Computed values

- orthorhombic PdCa9 (Cmcm): r²SCAN shear modulus 9 GPa, Young's modulus 24 GPa